First-principles data

formula; system; functional; mean Ge–O bond distance [Å]; nearest O–H distance between neighboring molecules [Å]; shortest intermolecular d(H···H) [Å]; nearest C–H distance between neighboring molecules [Å]
solid C12H28GeO4 (SMILES CC(C)[O][Ge]([O]C(C)C)([O]C(C)C)[O]C(C)C); molecular crystal, space group I41/a, 2 formula units per primitive cell; rev-vdW-DF2; 1.773; 2.58; 2.34; 2.96